We ran r²SCAN on TiCrLaCaO6 [Pc, no. 7] and found that its O vacancy formation energy E_vac at the surface is 4.58 eV.

When Sr(N3)2 [Fddd] is calculated with r2SCAN+rVV10, the crystallographic density Dx is 2.80 g/cm3, the energy relative to the most stable decomposition products is 52 meV atom⁻¹ and the cohesive energy (E_coh) is 4.68 eV per atom. When it is measured, the density is 2.73 g/cm³.

When the SnHfCu2(11-20) surface [P63/mmc, no. 194] is calculated with r²SCAN, the specific surface energy is 1.4 J m-2.

We ran QSGW with the vertex on InSbS3 [Pnma, no. 62] and found that its vertex-corrected QSGW band gap is 2.44 eV and its lowest direct QP bandgap (QSGW incl. vertex correction) is 2.59 eV.

When OsFe7 [Im-3m, no. 229] is calculated with r²SCAN, the ΔHf is 0.0 eV per atom.

We ran r2SCAN+rVV10 on GaHf [P4/mmm, no. 123] and found that its shear elastic modulus is 65.9 GPa and its Young's modulus is 168 GPa.

When liberite (BeLi2SiO4) is calculated with HSE06, the theoretical min. direct gap is 8.39 eV.

We ran r2SCAN, against HSE06's band edges on phosphorus replacing molybdenum in Mo3Al2O12 [Pbcn, no. 60] and found that its acceptor energy level EA measured from the top of the valence band is 2.37 eV and its ionization energy of the deepest defect level, measured from the nearer band edge is 2.37 eV.